First-principles data

[MACE-MPA-0 (machine-learned potential)] La9Al3N2 [P-3m1], Ga_Al (site 2 of 2), 1 in every 6 substituted: substitutional energy = -0.32 eV
[DFT (r2SCAN)] La5P4As, film with its surfaces parallel to the (001) planes, film thickness ~11 Å, {110}-oriented with respect to the parent cubic axes: density of states within about 0.2 eV of the Fermi energy = 0.242 states/eV per atom